- InGa5Te6, 2D sheet, ε_biax = +2.4% in plane: r2SCAN meta-GGA conduction band minimum below the vacuum level 3.7 eV
- ZrTa [P4/mmm]: DFT (PBE) volume per atom 21 Å3/atom
- Al3GaO6 [R3]: DFT (PBEsol) enthalpy of formation -2.8 eV per atom
- RhO2 [I4_1/amd]: DFT (PBEsol) theoretical electronic band gap 0.0 eV
- CdZnW2O8 [P2]: PET-MAD-S 1.6 (machine-learned potential) volume per atom 12 Å3/atom
- Al3BSb2As2 [Pmm2]: DFT (PBEsol) enthalpy of formation 0.0 eV per atom
- CaGaAl2As [P3m1], ε_[0001] = -3%, uniaxial: DFT (PBE) a-axis length 4.260 angstrom, lattice constant c 7.023 angstrom, calculated density 3.591 g/cc, average nearest-neighbour interatomic distance 2.645 angstrom, shortest bond length from Ca to its first coordination sphere 2.994 angstrom, maximum distance from Ca to its first-shell neighbors 3.074 angstrom
- YAl2N3 [P3m1]: PBEsol0 theoretical electronic band gap 4.0 eV
- orthorhombic SiSe2 [Ibam]: r²SCAN+rVV10 average electron effective mass 0.67 m₀
- InBPAs [P-4m2]: PET-MAD-S 1.6 (machine-learned potential) elastic stiffness c44 56.75 GPa, Poisson's ratio ν_H in the Hill approximation 0.280, empirically estimated Vickers hardness 7.210 GPa, polycrystalline longitudinal sound velocity 5.547 km/s, transverse acoustic velocity v_T in polycrystalline form 3.067 km/s, Debye characteristic temperature from elastic data 381.7 K
- PbSnO2Te [I4mm]: DFT (PBE) DOS near E_F (about ±0.2 eV) 0.330 states/eV per atom
- Ba2Li2CS [P-6m2]: r2SCAN meta-GGA volume per atom 22 Å3/atom